First-principles data

## cubic ZrAuAl (F-43m)
DFT-HSE06 results
calculated smallest direct gap: 0.900 eV

## tetragonal Pd5Au (P4/mmm)
PET-OMat-S (machine-learned potential) results
lowest optical phonon at the zone centre (negative if imaginary): 55.74 cm⁻¹